Computed values

Calculations on Cu2GeTe2S (space group No. 9) with r²SCAN+rVV10 yield a bulk modulus of 63 GPa. Calculations on La2PS (space group R-3m) with r²SCAN+rVV10 yield a bulk modulus of 82 GPa. With r2SCAN meta-GGA, we obtain for Hg15Cd16OsO16Se16 (space group No. 1) a bulk modulus of 57 GPa. Calculations on Tl6SnBr8 (space group Fm-3m) with r²SCAN+rVV10 yield a bulk modulus of 18 GPa.